Simulation summary

| formula | system | functional | remark | thermodynamic transition level ε(+1/0) relative to the 4H-SiC valence band maximum [eV] |
|---|---|---|---|---|
| interstitial O near the interface of SiO2 on 4H-SiC(1-100) | 0.1 Å into the amorphous SiO2 from interface 2, bonded to 1 C + 2 Si at charge +2, bonded to 2 Si at charge -2 | r²SCAN | one site in one model; the same calculation in HSE06 missed its lab check | 0.69 |